Calculated properties

Q: What does HSE06+D3 give for tetragonal Cu2S4SnZn (space group I-4)?
A: The theoretical band gap is 1.54 eV.

Q: What does r²SCAN give for hexagonal Mg2PtSi (space group P63/mmc)?
A: The magnetic moment is 0.00 μB/atom.